With HSE06, we obtain for Be4AlPSe4 (space group Cmc2_1) a heat of formation of -0.87 eV atom⁻¹.
Calculations on Zn2Ge3Te5 (space group R3m) with r2SCAN+rVV10 yield a heat of formation of -0.21 eV atom⁻¹.
Calculations on Li3Sc2Al15 (space group R-3m) with r²SCAN yield a heat of formation of -0.24 eV atom⁻¹.
Calculations on Ag3Ir5S9 (space group P31m) with HSE06 yield a heat of formation of -0.44 eV atom⁻¹.
Calculations on Cu3Ag (space group P4/nmm) with r²SCAN yield a heat of formation of 0.06 eV atom⁻¹.
With r²SCAN, we obtain for Cu5S2Cl3 (space group Cm) a heat of formation of -0.48 eV atom⁻¹.
Calculations on Zn2SnS4 (space group I-4) with r2SCANh yield a heat of formation of -0.76 eV atom⁻¹.
Calculations on LiAlW2Si3N8 (space group P21/m) with r²SCAN yield a heat of formation of -1.13 eV atom⁻¹.